DFT results

Within r²SCAN, tetragonal Nd₂PdGa₁₂ [#125] is found to have a C11 of 121 GPa, a C12 of 48.4 GPa, a C13 of 55.9 GPa, a C33 of 166 GPa, a C44 of 55.2 GPa and a C66 of 41.7 GPa.
Within r²SCAN, tetragonal BiBaF<sub>6</sub> [P4<sub>2</sub>/mcm, no. 132] (remark: elastically unstable) is found to have a C11 of 69.5 GPa, a C12 of 52.2 GPa, a C13 of 38.5 GPa, a C33 of 49.2 GPa, a C44 of -3.0 GPa and a C66 of 36.7 GPa.
triclinic Nb<sub>2</sub>TaMg<sub>2</sub>O<sub>8</sub> [P-1, no. 2] was studied in r²SCAN, where its C11 equals 333 GPa, its C12 equals 127 GPa, its C13 equals 112 GPa, its C22 equals 307 GPa, its C23 equals 129 GPa and its C33 equals 248 GPa.
monoclinic VHfS<sub>4</sub> [C2/m, no. 12] was studied in r²SCAN+rVV10, where its C46 equals -12.2 GPa.
Within r²SCAN, triclinic Ru<sub>10</sub>Sr<sub>11</sub>O<sub>33</sub> [P-1, no. 2] is found to have a C11 of 279 GPa, a C12 of 94.0 GPa, a C13 of 114 GPa, a C22 of 295 GPa, a C23 of 94.9 GPa and a C33 of 269 GPa.
Within r²SCAN, cubic Ni<sub>20</sub>Zr<sub>3</sub>B<sub>6</sub> [Fm-3m, no. 225] is found to have a C11 of 364 GPa, a C12 of 174 GPa and a C44 of 88.0 GPa.
monoclinic Bi<sub>5</sub>Sn<sub>2</sub>In<sub>5</sub> [C2/m, no. 12] was studied in r²SCAN+rVV10, where its C11 equals 49.9 GPa, its C12 equals 44.6 GPa, its C13 equals 42.4 GPa, its C22 equals 63.2 GPa, its C23 equals 36.9 GPa and its C33 equals 58.7 GPa.
hexagonal AlSc<sub>3</sub> [P6<sub>3</sub>/mmc, no. 194] was studied in r²SCAN, where its C11 equals 123 GPa, its C12 equals 41.1 GPa, its C13 equals 41.7 GPa, its C33 equals 124 GPa and its C44 equals 51.6 GPa.
Within r²SCAN+U, trigonal Sn<sub>2</sub>Cr<sub>7</sub>Ga<sub>2</sub>Zn<sub>2</sub>Ba<sub>2</sub>O<sub>22</sub> [P-3m1, no. 164] is found to have a C11 of 312 GPa, a C12 of 121 GPa, a C13 of 84.2 GPa, a C33 of 200 GPa, a C44 of 55.8 GPa and a C14 of -2.8 GPa.
triclinic Li<sub>2</sub>Ca<sub>2</sub>P<sub>6</sub>O<sub>18</sub>·8H<sub>2</sub>O [P-1, no. 2] was studied in r²SCAN, where its C24 equals 3.4 GPa, its C25 equals 4.5 GPa, its C26 equals -12.8 GPa, its C34 equals 8.3 GPa, its C35 equals 1.1 GPa and its C36 equals 1.6 GPa.
Within r²SCAN+rVV10, C18H36La2O18S6 [P-1] is found to have a C24 of -2.3 GPa, a C25 of -2.6 GPa, a C26 of -5.0 GPa, a C34 of 13.9 GPa, a C35 of -2.5 GPa and a C36 of 3.1 GPa.
tetragonal C<sub>5</sub>H<sub>4</sub>CuO<sub>4</sub> [P4<sub>1</sub>2<sub>1</sub>2, no. 92] was studied in r²SCAN+rVV10, where its C11 equals 28.5 GPa, its C12 equals 10.5 GPa, its C13 equals 15.6 GPa, its C33 equals 34.3 GPa, its C44 equals 14.5 GPa and its C66 equals 28.5 GPa.